DFT results

| compound | symmetry | system | method | remark | energy of the true interstitial above the lowest form, where it takes a host atom's site [eV] |
|---|---|---|---|---|---|
| vanadium mononitride | P-6m2 | interstitial Ru (Ru_{i}) diffusion | optB86b-vdW on r2SCAN geometries | not checked against measurements | 0.69 |